When a Ga atom (bonded to 4 O at 1.81 to 1.86 Å) in amorphous InGaZnO4 of low density (5.24 g/cm³) (defect-free, quenched sample 5) is calculated with r²SCAN with semicore states (remark: such values missed their lab check; a learned potential made the glass), the quadrupole coupling C_Q of ⁷¹Ga is -15.4 MHz.